Calculated properties

We ran DFT (r2SCAN) on Mn substituting for Sc in Ra2ScCuO4 (P4/mmm) (1 in 4) and found that its calculated largest gap near E_F is 1.642 eV and its calculated gap between the highest occupied and lowest unoccupied levels is 1.642 eV.